{"formula": "Pd8ZnAl2", "sg": "C2/m", "xc": "r²SCAN", "magnitude of CQ(Al) [MHz]": 3.86, "highest zero-field quadrupole resonance frequency of the Al nuclei [MHz]": 1.11}
{"formula": "Sc2Hf3Al", "sg": "Cmmm", "xc": "r²SCAN", "magnitude of CQ(Al) [MHz]": 2.28, "highest zero-field quadrupole resonance frequency of the Al nuclei [MHz]": 0.683}
{"formula": "TiNbAs", "sg": "Pmmn, orthorhombic", "xc": "r²SCAN", "magnitude of CQ(Nb) [MHz]": 19.9, "highest zero-field quadrupole resonance frequency of the Nb nuclei [MHz]": 3.29, "electric field gradient Vzz at As [×10²¹ V/m²]": -2.92, "(Vxx − Vyy)/Vzz at the As site": 0.83, "magnitude of CQ(As) [MHz]": 21.9, "highest zero-field quadrupole resonance frequency of the As nuclei [MHz]": 12.2}
{"formula": "InSbCl6", "sg": "P3", "xc": "r²SCAN+rVV10", "magnitude of CQ(Sb) [MHz]": 21.6, "highest zero-field quadrupole resonance frequency of the Sb nuclei [MHz]": 6.49}
{"formula": "Ca2InVO6", "sg": "P21/c", "xc": "r²SCAN", "magnitude of CQ(In) [MHz]": 37.3, "highest zero-field quadrupole resonance frequency of the In nuclei [MHz]": 6.14, "electric field gradient Vzz at V [×10²¹ V/m²]": 0.72, "(Vxx − Vyy)/Vzz at the V site": 0.93, "magnitude of CQ(V) [MHz]": 0.906, "highest zero-field quadrupole resonance frequency of the V nuclei [MHz]": 0.176}
{"formula": "Co2IrSb6", "sg": "P-31m, trigonal", "xc": "r²SCAN", "magnitude of CQ(Sb) [MHz]": 373, "highest zero-field quadrupole resonance frequency of the Sb nuclei [MHz]": 111}
{"formula": "BaCaReN3", "sg": "P63/mmc, hexagonal", "xc": "r²SCAN", "magnitude of CQ(Ca) [MHz]": 3.87, "highest zero-field quadrupole resonance frequency of the Ca nuclei [MHz]": 0.830, "electric field gradient Vzz at Re [×10²¹ V/m²]": 80.5, "(Vxx − Vyy)/Vzz at the Re site": 0.00, "magnitude of CQ(Re) [MHz]": 3775, "highest zero-field quadrupole resonance frequency of the Re nuclei [MHz]": 1133}
{"formula": "RbNaTaCl6", "sg": "P-31c", "xc": "r²SCAN+rVV10", "magnitude of CQ(Na) [MHz]": 0.740, "highest zero-field quadrupole resonance frequency of the Na nuclei [MHz]": 0.373, "electric field gradient Vzz at Ta [×10²¹ V/m²]": 27.0, "(Vxx − Vyy)/Vzz at the Ta site": 0.06, "magnitude of CQ(Ta) [MHz]": 2072, "highest zero-field quadrupole resonance frequency of the Ta nuclei [MHz]": 444}
{"formula": "Sc2ZnGa2", "sg": "P4/mbm, tetragonal", "xc": "r²SCAN", "magnitude of CQ(Zn) [MHz]": 0.616, "highest zero-field quadrupole resonance frequency of the Zn nuclei [MHz]": 0.185, "electric field gradient Vzz at Ga [×10²¹ V/m²]": -9.03, "(Vxx − Vyy)/Vzz at the Ga site": 0.40, "magnitude of CQ(Ga) [MHz]": 37.3, "highest zero-field quadrupole resonance frequency of the Ga nuclei [MHz]": 19.2}
{"formula": "CaHfRu6B4", "sg": "Pmmm, orthorhombic", "xc": "r²SCAN", "magnitude of CQ(Hf) [MHz]": 1009, "highest zero-field quadrupole resonance frequency of the Hf nuclei [MHz]": 210}
{"formula": "MnScSn2Te5", "sg": "Cmc21, orthorhombic", "xc": "r²SCAN+rVV10", "magnitude of CQ(Sc) [MHz]": 8.86, "highest zero-field quadrupole resonance frequency of the Sc nuclei [MHz]": 1.89}
{"formula": "MoNiPt2", "sg": "Pmmn, orthorhombic", "xc": "r²SCAN", "magnitude of CQ(Ni) [MHz]": 4.84, "highest zero-field quadrupole resonance frequency of the Ni nuclei [MHz]": 2.58}